Q: What does DFT (r2SCAN) give for a Ga atom (bonded to 4 O; 3.65 Å from the defect) at an O vacancy (charge +2; the missing O was bonded to 2 In and 1 Zn; nearest metals Zn at 2.0 Å, In at 2.1 Å, In at 2.3 Å, Zn at 2.7 Å and Zn at 3.1 Å) in amorphous InGaZnO4 (remark: such values missed their lab check; a learned potential made the glass)?
A: The gallium-71 quadrupolar coupling C_Q is -16.9 MHz and the EFG asymmetry parameter η is 0.54.